First-principles data

[HSE06 hybrid DFT] alpha-quartz SiO2 (space group P3221), S on O's site next to interstitial H, charge 0, spin 1/2, about C1 symmetry, nucleus: S with 2 Si at 2.08 to 2.09 Å and 1 H at 2.21 Å, part of the defect, 2.21 Å from the atom with the most spin (remark: this charge is never the stable one; the isotropic part lacks core polarization): smallest-magnitude principal value of the ³³S hyperfine tensor = 10.1 MHz, principal component of A(³³S) with the second-largest magnitude = 10.4 MHz, largest-magnitude principal value of the ³³S hyperfine tensor = 58.8 MHz